DFT results

r²SCAN+D3(BJ) gives Al substituting for Sb (3-fold site) in Sb2AsS2 (C2/m) (1 in 12) an a of 10.88 angstrom, a b-axis length of 3.955 angstrom, a c lattice constant of 12.13 angstrom, an average nearest-neighbor distance at the 3-coordinate dopant site of 2.456 angstrom and a volume change per atom of -2.182 %.
PET-MAD-S 1.6+D3(BJ) (machine-learned potential) gives the P<sub>Se</sub> defect (next to 6 Bi) in Bi<sub>5</sub>SbSe<sub>2</sub>Te<sub>7</sub> (P1, #1) (1 out of 4) an energy of substitution of 1.51 eV.
DFT-PBEsol gives the Sn<sub>In</sub> defect in HfIn<sub>4</sub>Mg<sub>3</sub> (C2/m, #12) (1 out of 16) an a of 6.284 angstrom, a b-axis length of 6.277 angstrom, a c lattice constant of 9.304 angstrom, an average nearest-neighbor distance at the 12-coordinate dopant site of 3.138 angstrom and a volume change per atom of 0.177 %.
r²SCAN+rVV10 predicts that the neutral Ag<sub>Cr</sub> defect in AgCl<sub>6</sub>CrRb<sub>2</sub> (Fm-3m, #225) (40 atoms/cell) (remark: doubtful) has a total magnetic moment per cell of 9.001 μ_B.